DFT results

Q: What does HISS give for a Si dangling bond (backed by three O) with As in place of the Si near the interface of SiO2 on Si(110) (4.3 Å into the amorphous SiO2 from interface 2) (remark: one site in one model; not checked against measurements)?
A: The passivation reaction energy (negative if exothermic) exchanging atoms with grey As and Si (Fermi level at mid-gap of Si) is 2.28 eV.